{"formula": "Ag2CuSbTe4", "sg": "I-42m", "case": "+2% uniaxial strain along [100], other dimensions held", "xc": "HSE06", "energy relative to the unstrained structure [meV per atom]": 2.014, "uniaxial stress (tension positive) [GPa]": 1.024}
{"formula": "SrIrAs", "sg": "P6₃/mmc, #194", "xc": "PBEsol", "formation enthalpy [eV/atom]": -0.65}